Calculated properties

Within r2SCAN, trigonal V₅S₆ (P3̄1c) is found to have a Weiss constant θ of -502 K. In the lab, V5S6 (phase not stated) shows a Curie-Weiss temperature of 4 K (Curie-Weiss fit with temperature-independent term, magnetic susceptibility).

Holes in kyawthuite (bismuth antimonate) was studied in HSE06 + spin-orbit coupling, where its Seebeck coefficient at 900 K and a carrier concentration of 1e+18 cm⁻³ equals 846 μV K⁻¹, its Seebeck coefficient at 900 K and a carrier concentration of 1e+19 cm⁻³ equals 647 μV K⁻¹, its Seebeck coefficient at 900 K and a carrier concentration of 1e+20 cm⁻³ equals 449 μV K⁻¹ and its Seebeck coefficient at 900 K and a carrier concentration of 1e+21 cm⁻³ equals 249 μV K⁻¹.

Ni5Pt2 (C2/c) was studied in r²SCAN + spin-orbit coupling, where its magneto-crystalline anisotropy energy density K_MCA equals 1.96 MJ/m³, its magnetic anisotropy energy (MAE) equals 0.21 meV per magnetic atom, its magnetic anisotropy field HK equals 7.6 T, its κ (magnetic hardness) equals 2.43 and its BH_max limit equals 83 kJ/m³.

triclinic Ba₄InSi (P1̄) was studied in r2SCAN, where its EFG Vzz (In) equals -6.29 ×10²¹ V/m², its EFG asymmetry (In) equals 0.68, its In quadrupolar coupling constant CQ (absolute value) equals 117 MHz, its In NQR frequency ν_NQR (highest line) equals 18.8 MHz, its EFG Vzz (Si) equals 2.87 ×10²¹ V/m² and its EFG asymmetry (Si) equals 0.45.

Ir-193 Mossbauer data on rhombohedral IrPt₄ (R3̄m) was studied in r2SCAN, where its QS(Ir) equals 0.29 mm/s, its EFG Vzz (Ir) equals 1.89 ×10²¹ V/m² and its EFG asymmetry (Ir) equals 0.00.

The 193Ir Mössbauer spectrum of Li2Ti2RhIrGa2 (P-4m2) was studied in r2SCAN, where its QS(Ir) equals -0.03 mm/s, its EFG Vzz (Ir) equals -0.21 ×10²¹ V/m² and its EFG asymmetry (Ir) equals 0.00.

Within r2SCAN, the 197Au Mössbauer spectrum of LaAu3Ga7 (R-3c) is found to have a QS(Au) of -0.95 mm/s, an EFG Vzz (Au) of -8.84 ×10²¹ V/m² and an EFG asymmetry (Au) of 0.24.

Within r²SCAN shifted to the HSE06 gap, monoclinic Li₄RhIrO₆ (C2) is found to have a direct-transition absorption coefficient α(589 nm) of 44 per μm.

Within r2SCAN, tetragonal Ti₂CoGa₂ (I4₁/amd) is found to have a stiffness constant D in the magnon dispersion E = Dq² of 484 meV Å² and an exchange stiffness A of 1.6 pJ/m.

Within r²SCAN + spin-orbit coupling, monoclinic NiPt₂Se₆ (C2/m) (remark: The undoped crystal's own electrons and holes change the coefficient by 10 μV/K or more up to 10²⁰ per cm³ at 300 K, up to 10²⁰ at 600 K and up to 10²¹ at 900 K, and the second set's often at heavier doping and lower temperature too. Those values, of which some even have their sign reversed, hang on the overlap, and on giving electrons and holes the same relaxation time. r2SCAN can close a real gap. HSE06 gives these bands a gap of 0.11 eV) is found to have a Seebeck coefficient at zero doping and 300 K with 1/τ(E) ∝ DOS(E) of 1 μV K⁻¹.

Holes in rhombohedral Ba₃V₂Se₈ (R3̄m) was studied in r²SCAN + spin-orbit coupling (remark: The undoped crystal's own electrons and holes change the coefficient by 10 μV/K or more up to 10¹⁸ per cm³ at 900 K, and the second set's often at heavier doping and lower temperature too. Those values hang on the gap, and on giving electrons and holes the same relaxation time. r2SCAN usually makes a gap too narrow. HSE06 gives these bands a gap of 1.50 eV), where its (S²σ/τ)_max at T = 600 K subject to abs(S) ≥ 100 μV/K equals 21 ×10¹⁰ W/(m K² s).

Within r²SCAN with HSE06 band edges, a Nb substitutional on Mo (Nb_{Mo}) in orthorhombic scandium molybdate (Pbcn) (8d (0.14, 0.4, 0.38), at the defect's most favourable chemical potentials) is found to have an E_form (EF at midgap) of 1.64 eV.

monoclinic Sr₂ZnPtO₆ (C2/m) was studied in r2SCAN, where its stiffness constant D in the magnon dispersion E = Dq² equals 239 meV Å² and its exchange stiffness A equals 1.5 pJ/m.

orthorhombic TiCrMn (Imma) was studied in r2SCAN, where its average chromium spin moment with its induced spin polarisation included equals 0.75 μ_B and its average manganese spin moment with its induced spin polarisation included equals 1.21 μ_B.

Within HSE06, a Ru substitutional on Al (Ru_{Al}) in non-crystalline AlN (atomic ratio Al:N = 50:50) (avg. over sites) (remark: this method missed its lab check in oxides; a learned potential made the glass) is found to have an Et − EV, vertical transition +3 → +2 of 0.77 eV, a vertical trap depth below the conduction band edge for q = +3 → +2 of 2.75 eV, an Et − EV, vertical transition +2 → +1 of 1.09 eV, a vertical trap depth below the conduction band edge for q = +2 → +1 of 2.43 eV, an Et − EV, vertical transition +1 → 0 of 2.29 eV and a vertical trap depth below the conduction band edge for q = +1 → 0 of 1.23 eV.

Within r2SCAN, TiNb14Ir (Cmmm) is found to have an EFG Vzz (Ir) of 2.36 ×10²¹ V/m² and an EFG asymmetry (Ir) of 0.30.

Within r²SCAN + spin-orbit coupling, Fe3Au2 (I4/mmm) is found to have a magneto-crystalline anisotropy energy density K_MCA of 0.52 MJ/m³, a magnetic anisotropy energy (MAE) of 0.077 meV per magnetic atom, a magnetic anisotropy field HK of 0.89 T, a κ (magnetic hardness) of 0.55 and a BH_max limit of 420 kJ/m³.

Within r²SCAN+rVV10, orthorhombic RbAu₂PS₄ (I222) is found to have an EFG Vzz (Au) of -45.8 ×10²¹ V/m² and an EFG asymmetry (Au) of 0.23.

rhombohedral Ba₂AuAl₆Si₄ (R3̄m) was studied in r2SCAN, where its Au quadrupolar coupling constant CQ (absolute value) equals 78.3 MHz and its Au NQR frequency ν_NQR (highest line) equals 39.2 MHz.

Within r²SCAN + spin-orbit coupling, holes in W2MoSe4S2 (P3m1) (remark: The undoped crystal's own electrons and holes change the coefficient by 10 μV/K or more up to 10¹⁸ per cm³ at 600 K and up to 10¹⁹ at 900 K, and the second set's often at heavier doping and lower temperature too. Those values, of which some even have their sign reversed, hang on the gap, and on giving electrons and holes the same relaxation time. r2SCAN usually makes a gap too narrow. HSE06 gives these bands a gap of 0.84 eV) is found to have a (S²σ/τ)_max at T = 600 K subject to abs(S) ≥ 100 μV/K of 9.2 ×10¹⁰ W/(m K² s).

monoclinic Y₈C₅ (C2/m) was studied in r2SCAN, where its DOS at the Fermi level equals 0.13 per eV per atom and its unrenormalized Sommerfeld coefficient γ0 equals 3.9 mJ/(mol K²).

Within r2SCAN, monoclinic KLiPO₃F·H₂O (P2₁/c) (300 K) is found to have a heat-capacity-weighted anharmonic phonon linewidth as a percentage of frequency of 4.0.

Within r²SCAN with HSE06 band edges, a C substitutional on O (C_{O}) in xenotime erbium phosphate (remark: further charges may be stable; 4f levels left out) is found to have a (2+/4+) defect level above the top of the valence band of 1.23 eV and a (2+/4+) defect level below the bottom of the conduction band of 6.85 eV.

triclinic CsK₂V₃F₁₂ (P1̄) was studied in r²SCAN + spin-orbit coupling, where its magneto-crystalline anisotropy energy density K_MCA equals 0.12 MJ/m³, its magnetic anisotropy energy (MAE) equals 0.080 meV per magnetic atom, its magnetic anisotropy field HK equals 1.4 T, its κ (magnetic hardness) equals 1.75 and its BH_max limit equals 10 kJ/m³.

tetragonal Mg₂FeRh₄Sn (P4/mmm) was studied in r²SCAN + spin-orbit coupling, where its iron orbital moment m_orb for S ∥ c equals 0.060 μ_B, its rhodium orbital moment m_orb for S ∥ c equals 0.019 μ_B, its orbital moment of Fe for a-axis magnetisation equals 0.057 μ_B and its orbital moment of Rh for a-axis magnetisation equals 0.018 μ_B.

Within r²SCAN+rVV10, RhIrBi6 (P-1) is found to have an EFG asymmetry (Rh) of 0.22, an EFG Vzz (Ir) of -9.56 ×10²¹ V/m², an EFG asymmetry (Ir) of 0.54, an Ir quadrupolar coupling constant CQ (absolute value) of 189 MHz and an Ir NQR frequency ν_NQR (highest line) of 98.8 MHz.

Within r2SCAN, cubic Ti₆ZnSb (Pm3̄) is found to have a Ti 3d partial density of states at the Fermi level per eV per Ti atom of 1.10, a Zn 3d partial density of states at the Fermi level per eV per Zn atom of 0.023, a Sb 5s partial density of states at the Fermi level per eV per Sb atom of 0.019 and a Sb 5p partial density of states at the Fermi level per eV per Sb atom of 0.13.

trigonal YFeSbO₆ (P312) was studied in r²SCAN + spin-orbit coupling, where its magneto-crystalline anisotropy energy density K_MCA equals 1.53 MJ/m³, its magnetic anisotropy energy (MAE) equals 1.1 meV per magnetic atom, its magnetic anisotropy field HK equals 9.2 T, its κ (magnetic hardness) equals 3.31 and its BH_max limit equals 35 kJ/m³.

Within r2SCAN, Ir-193 Mossbauer data on tetragonal Fe₄Ir₂InSi (P4̄m2) is found to have a QS(Ir) of 0.49 mm/s, an EFG Vzz (Ir) of 2.95 ×10²¹ V/m² and an EFG asymmetry (Ir) of 0.69.

Au-197 Mossbauer data on rhombohedral Au₂ZnSb (R3̄m) was studied in r2SCAN, where its QS(Au) equals 0.40 mm/s, its EFG Vzz (Au) equals 3.78 ×10²¹ V/m² and its EFG asymmetry (Au) equals 0.00.

Conduction-band electrons in α-thorium pyrophosphate was studied in HSE06 + spin-orbit coupling, where its Seebeck coefficient at 300 K and a carrier concentration of 1e+21 cm⁻³ equals 14 μV K⁻¹.

An Al-on-C antisite (Al_{C}) in orthorhombic aluminum tetraoxycarbide (Cmc2₁) was studied in r²SCAN with HSE06 band edges (remark: further charges may be stable), where its (1+/2+) defect level above the top of the valence band equals 2.11 eV and its (1+/2+) defect level below the bottom of the conduction band equals 3.07 eV.